Calculated properties

cubic boron nitride, H interstitial complexed with an O dopant on a N site, lowest-energy configuration for each charge state; HSE06 (remark: not checked against measurements); relaxation volume (charge 0): 4.6 Å³; slope of the formation energy with tensile biaxial strain in the (001) plane (charge 0): -181 meV/%; slope of the formation energy with tensile strain under uniaxial stress along [110] (charge 0, minimum over orientations): -126 meV/%; slope of the formation energy with tensile strain under uniaxial stress along [110] (charge 0, maximum over orientations): -57 meV/%
elemental silicon, Pt interstitial, lowest-energy configuration for each charge state; DD-r2SCAN; relaxation volume (charge 0): 13.9 Å³; slope of the formation energy with tensile biaxial strain in the (001) plane (charge 0): -108 meV/%; slope of the formation energy with tensile strain under uniaxial stress along [110] (charge 0, minimum over orientations): -53 meV/%; slope of the formation energy with tensile strain under uniaxial stress along [110] (charge 0, maximum over orientations): -48 meV/%
zinc monoxide, Bi dopant on a Zn site, lowest-energy configuration for each charge state; HSE06 (remark: not checked against measurements); relaxation volume (charge +1, Fermi level at the valence band top): 14.8 Å³; relaxation volume (charge +1, Fermi level at the conduction band bottom): 17.4 Å³; slope of the formation energy with tensile biaxial strain in the (001) plane (charge +1, Fermi level at the valence band top): -161 meV/%; slope of the formation energy with tensile strain under uniaxial stress along [100] (charge +1, Fermi level at the valence band top): -45 meV/%
β-gallium sesquioxide (space group C2/m), O monovacancy complexed with a C dopant on an O site, lowest-energy configuration for each charge state; DD-r2SCAN (remark: not checked against measurements); relaxation volume (charge +2, Fermi level at the valence band top): 7.3 Å³; relaxation volume (charge +2, Fermi level at the conduction band bottom): 21.7 Å³; slope of the formation energy with tensile biaxial strain in the (001) plane (charge +2, Fermi level at the valence band top): -219 meV/%; slope of the formation energy with tensile strain under uniaxial stress along [100] (charge +2, Fermi level at the valence band top): -75 meV/%
sapphire (aluminum(III) oxide), Cu interstitial, lowest-energy configuration for each charge state; DD-r2SCAN (remark: not checked against measurements); relaxation volume (charge +3, Fermi level at the valence band top): 13.6 Å³; relaxation volume (charge +3, Fermi level at the conduction band bottom): 37.7 Å³
khatyrkite (copper dialuminide), Sb dopant on a Cu site; RPBE (remark: not checked against measurements); relaxation volume: 22.2 Å³; slope of the formation energy with tensile biaxial strain in the (001) plane: -96 meV/%; slope of the formation energy with tensile strain under uniaxial stress along [100]: -31 meV/%
copper, Be substitutional; r²SCAN (remark: the same calculation in PBEsol missed its lab check); relaxation volume: -2.8 Å³; slope of the formation energy with tensile biaxial strain in the (111) plane: 36 meV/%; slope of the formation energy with tensile strain under uniaxial stress along [100]: 5 meV/%
monoclinic zirconium(IV) oxide, H interstitial complexed with an Al dopant on a Zr site, lowest-energy configuration for each charge state; HSE06 (remark: not checked against measurements); relaxation volume (charge -2, Fermi level at the valence band top): -1.5 Å³; relaxation volume (charge -2, Fermi level at the conduction band bottom): -0.3 Å³; slope of the formation energy with tensile biaxial strain in the (001) plane (charge -2, Fermi level at the valence band top): 37 meV/%; slope of the formation energy with tensile strain under uniaxial stress along [100] (charge -2, Fermi level at the valence band top): -75 meV/%